DFT results

Task: estimate the HSE06 hybrid DFT result for MnV$_4$PtC$_2$ [Immm] (remark: doubtful: the cell and its end members may not have kept one structure).
Answer: V$_5$PtC$_2$–Mn$_5$PtC$_2$ mixing energy (Immm endmembers as reference) 74.53 meV/atom